## OsO2Cl2, neutral Os-on-Cl antisite in a sheet, supercell size: 20 atoms
r2SCAN meta-GGA results
density of states N(E) averaged over approximately E_F ± 0.4 eV: 0.610 states/eV per atom

## Au2AgAlTe4 (I-42m), neutral Te-site vacancy, supercell size: 32 atoms
GGA-PBEsol results
density of states N(E) averaged over approximately E_F ± 0.4 eV: 0.446 states/eV per atom

## TaMo3S7Se (P3m1), substitutional Cl on the Se site, 1/4 substitution
r2SCAN+D3(BJ) results
density of states N(E) averaged over approximately E_F ± 0.4 eV: 0.288 states/eV per atom

## W3Rh5 (Amm2), neutral Rh-site vacancy (site 2 of 3), supercell size: 32 atoms
r2SCAN meta-GGA results
density of states N(E) averaged over approximately E_F ± 0.4 eV: 0.755 states/eV per atom

## fluorite-type PtSn2 (Fm-3m), Lu substituting for Pt, 1 in 8
EV93 results
density of states N(E) averaged over approximately E_F ± 0.4 eV: 0.377 states/eV per atom

## Ba2Au7Sn (P-4m2), Zn substituting for Sn, 1 in 4
GGA-PBEsol results
density of states N(E) averaged over approximately E_F ± 0.4 eV: 0.365 states/eV per atom

## Sc3ZrSb2 (P-4m2), neutral Zr-on-Sb antisite, 24-atom cell
HSE06 hybrid DFT results
density of states N(E) averaged over approximately E_F ± 0.4 eV: 0.581 states/eV per atom

## MnB2 (P6/mmm), substitutional Si on the Mn site, 1/8 substitution
HSE06 hybrid DFT results
remark: not the ground state
density of states N(E) averaged over approximately E_F ± 0.4 eV: 0.230 states/eV per atom
spin polarization ratio near the Fermi energy: 45.52 %
net spin magnetic moment per cell: 21.95 Bohr magnetons
max. atomic spin moment m_s: 3.316 Bohr magnetons

## VNiSi (P3m1), substitutional Ga on the Si site (next to 4 Ni and 6 V), 1/12 substitution
r2SCAN meta-GGA results
density of states N(E) averaged over approximately E_F ± 0.4 eV: 0.568 states/eV per atom
spin polarization ratio near the Fermi energy: -0.39 %
net spin magnetic moment per cell: 7.584 Bohr magnetons
max. atomic spin moment m_s: 1.092 Bohr magnetons

## SrNiCu2 (R3m), neutral Cu-site vacancy (site 2 of 2), supercell size: 32 atoms
r2SCAN meta-GGA results
density of states N(E) averaged over approximately E_F ± 0.4 eV: 0.513 states/eV per atom

## Y2Pt3CuGe4 (P-4m2), neutral Y-on-Pt antisite (5-fold site), supercell size: 30 atoms
HISS results
density of states N(E) averaged over approximately E_F ± 0.4 eV: 0.285 states/eV per atom

## Ta3Pd (Pm-3n), substitutional Au on the Pd site, 1/8 substitution
HSE06 hybrid DFT results
density of states N(E) averaged over approximately E_F ± 0.4 eV: 0.814 states/eV per atom